Within r2SCAN meta-GGA, monoclinic LaYO2Se (P2_1/m) is found to have a formation energy of -3.39 eV per atom. tetragonal C2H12Cl4N4O2OsS2 (P-4) was studied in r2SCAN+rVV10, where its mean Bader charge (Os) equals 1.30 e, its mean Bader charge (C) equals 1.16 e, its mean Bader charge (O) equals -1.24 e, its mean Bader charge (N) equals -1.31 e, its mean Bader charge (H) equals 0.54 e and its mean Bader charge (S) equals -0.03 e. Within r2SCAN+rVV10, triclinic C28H8F10S4 (P-1) is found to have a bulk modulus of 17 GPa. Within r2SCAN meta-GGA, tetragonal Ni2IrCu (P4/mmm) is found to have a mean spins with what they induce (Ni) of 0.59 μB and a mean spins with what they induce (Ir) of 0.57 μB. MnV5(PO4)6 (P1) was studied in r2SCAN+U shifted to the HSE06 gap, where its refractive index at long wavelengths equals 2.29, its electronic permittivity equals 5.23, its refractive index at 589 nm equals 1.85, its birefringence at long wavelengths equals 0.639, its birefringence at 589 nm equals 0.123 and its onset of direct absorption at 1 per μm equals 0.82 eV. Within r2SCAN meta-GGA, tetragonal YRuIrSi2 (I-4m2) is found to have a formation energy of -1.11 eV per atom. rhombohedral Tl2CaMgBr6 (R-3) was studied in r2SCAN+rVV10 shifted to the HSE06 gap, where its refractive index at 589 nm (across c) equals 2.03 and its refractive index at 589 nm (along c) equals 1.99. Within r2SCAN+rVV10, monoclinic C7H4AgNO2S2 (P2_1/c) is found to have an elastic constant (C44) of 7.4 GPa, an elastic constant (C55) of 6.6 GPa, an elastic constant (C66) of 8.3 GPa, an elastic constant (C15) of 2.2 GPa, an elastic constant (C25) of 1.4 GPa and an elastic constant (C35) of -1.6 GPa. Within r2SCAN meta-GGA, rhombohedral BaAu6Ge3 (R3) is found to have a computed band gap of 0.00 eV. Within r2SCAN+U, cubic BiCu3Ni4O12 (Im-3) is found to have a mean Bader basin volume (Bi) of 14.4 Å³, a mean Bader basin volume (Cu) of 8.7 Å³, a mean Bader basin volume (Ni) of 7.2 Å³ and a mean Bader basin volume (O) of 10.0 Å³. Within r2SCAN meta-GGA, hexagonal Ti4AgC3 (P6_3/mmc) is found to have an absorption of a small sphere in water (400 to 700 nm) of 16 μm²/μm³ and an absorption of a small sphere in water (700 to 1350 nm) of 5.4 μm²/μm³. hexagonal Y3Au7Sn3 (P6_3/m) was studied in r2SCAN meta-GGA, where its electrons per atom (filled shells, Sn 5p) equals 3.1 and its band centre from the Fermi level (filled shells, Sn 5p) equals -3.24 eV. Within r2SCAN meta-GGA, cubic TiNi2Zn3 (Fd-3m) is found to have a shear modulus of 46.7 GPa, a Young's modulus of 125 GPa, a Poisson ratio of 0.34, a density of 7.45 g/cm³, a hydrostatic bulk modulus of 128 GPa and a universal anisotropy index of 0.01. tetragonal BaSrIn2 (P4/mmm) was studied in r2SCAN meta-GGA, where its formation energy equals -0.54 eV per atom. tetragonal NpBe2Si2 (P4/nmm) was studied in r2SCAN meta-GGA, where its plasma frequency equals 4.16 eV, its rms Fermi velocity equals 5.34 ×10⁵ m/s, its resistivity times mean free path equals 17.3 ×10⁻¹⁶ Ω m², its lowest plasma frequency equals 2.49 eV, its highest plasma frequency equals 4.78 eV and its resistivity times mean free path along best axis equals 13.5 ×10⁻¹⁶ Ω m². Within r2SCAN+rVV10, orthorhombic BaGdAgSeS2 (Cmcm) is found to have a field gradient Vzz (S) of 5.27 ×10²¹ V/m², a field gradient's asymmetry (S) of 0.22, a quadrupole coupling size (S) of 8.85 MHz and a highest NQR line (S) of 4.46 MHz.